Calculated properties

r²SCAN+rVV10 gives AlN(0001), with OH on three in four of the top Al atoms and H2O on the rest, after adsorbing 2.0 HCl per nm² (1.00 nm² cell) (remark: a rebuilt layer, which a real surface needn't reach; the polar slab has an unscreened field; the starting surface has a lower form) a number of back bonds broken in the simulation cell of 9.